First-principles data

Q: What does r2SCAN give for Ge on Y's site next to Hf on Y's site in cubic Y2O3 [Ia-3] (charge 0, on the Y site with 6 O at 2.28 Å and the Y site with 6 O at 2.25 to 2.33 Å)?
A: The net Bader charge of one yttrium atom located 3.4 Å from the centre of the defect is 2.20 e, the net Bader charge of one oxygen atom located 3.4 Å from the centre of the defect is -1.45 e, the net Bader charge of one oxygen atom located 3.6 Å from the centre of the defect is -1.42 e, the net Bader charge of one oxygen atom located 3.7 Å from the centre of the defect is -1.43 e, the net Bader charge of one oxygen atom located 3.9 Å from the centre of the defect is -1.44 e and the net Bader charge of one yttrium atom located 4.4 Å from the centre of the defect is 2.20 e.